{"compound": "MgZrCu", "space_group": "No. 129", "method": "GGA-PBEsol", "mean atomic volume [Å³/atom]": 18}
{"compound": "TaSn₃S₄Se₄", "space_group": "No. 156", "method": "rVV10", "formation energy from the elements [eV per atom]": -0.3}
{"compound": "Fr₂CaTe₂", "space_group": "No. 72", "method": "GGA-PBEsol", "formation energy from the elements [eV per atom]": -1.2}
{"compound": "ZnVF₆", "space_group": "No. 149", "system": "constrained to the ZnNbF₆ lattice", "method": "HSE", "net magnetization [μ_B/atom]": 0.1}